DFT results

Compound, System, Method, Remark, Absolute IR intensity A per cell (E-field perpendicular to the surface) [km/mol]
α-cristobalite SiO2(101) surface with 4.9 single silanol groups per nm², "band of the torsion of OH bonded to Si (2 modes per cell) at the reacting site before the step Hf-O-H* + HfCl4 → Hf-O-HfCl3* + HCl (earlier: HfCl4 binds at O-H and loses Cl as HCl, then H2O replaces the grafted group's Cl with OH, releasing HCl (three times)), 1.6 nm² cell", rev-vdW-DF2, not checked against measurements, 30
H/Si(001)-(2×1), "band of the Si-H stretch of SiH bonded to two Si (one mode per cell) at the reacting site after the step H* + H* → H2(g) (with both atoms from the first of two neighbouring top atoms that aren't dimerised (SiH-H and SiH-H); each site atom also has an outer H), 2.4 nm² cell", r2SCAN+rVV10, "not checked against measurements; this method's intensities are noisy on Si and Ge, and weak ones by twofold or more; the product may have lower forms", 14
"NH2/NH-terminated β-Si3N4(0001) (6.0 NH2 nm⁻², 6.0 NH nm⁻²)", "band of the bend of NH bonded to two Si (the higher in wavenumber of 2 such; one mode per cell) at the reacting site before the step N-H* + SiMe3Cl → N-SiMe2Cl* + CH4, 1.5 nm² cell", HSE06-D3(BJ), not checked against measurements, 9.5